Simulation summary

rhombohedral Ti₂CO (space group R3̄m), under biaxial strain of -2% in the (112̄0) plane by PBEsol => volume 9.5 Å³/atom
rhombohedral GeSi₄C₅ (space group R3m) by GFN1-xTB (tight binding) (remark: doubtful: it relaxed to a cell whose proportions differ from the given one's by over 8%) => volume 11.9 Å³/atom